{"compound": "stannite InZn2CuS4", "space_group": "No. 121", "method": "r²SCAN, without spin-orbit coupling, over all directions", "conduction-band effective mass [mₑ]": 0.18}
{"compound": "MgSnO3", "space_group": "R3c", "method": "r²SCAN+rVV10", "conduction-band effective mass [mₑ]": 0.33}
{"compound": "MgCdZn2Se4", "space_group": "I-42m", "method": "r²SCAN+rVV10, without spin-orbit coupling, over all directions", "conduction-band effective mass [mₑ]": 0.15}
{"compound": "trigonal Al3Sr3Ge2SbO14", "space_group": "No. 150", "method": "HSE06 with spin-orbit coupling where it matters, over all directions", "conduction-band effective mass [mₑ]": 0.44}
{"compound": "ilmenite BiNaO3", "method": "r²SCAN, without spin-orbit coupling, over all directions", "conduction-band effective mass [mₑ]": 0.41}
{"compound": "monoclinic BiAgO2", "space_group": "No. 11", "method": "r²SCAN, over all directions", "conduction-band effective mass [mₑ]": 0.50}
{"compound": "orthorhombic BeSiN2", "space_group": "Pna21", "method": "r²SCAN+rVV10", "conduction-band effective mass [mₑ]": 0.48}
{"compound": "trigonal Cu2PbSiS4", "space_group": "No. 154", "method": "r²SCAN, without spin-orbit coupling, over all directions", "conduction-band effective mass [mₑ]": 0.97}